Li3Ag3Sn2 intermetallic (#160) was studied in r2SCAN meta-GGA, where its net magnetic moment equals 0.00 μB per atom. Ba6Al2O10 (#87) was studied in r²SCAN+rVV10, where its net magnetic moment equals 0.00 μB per atom.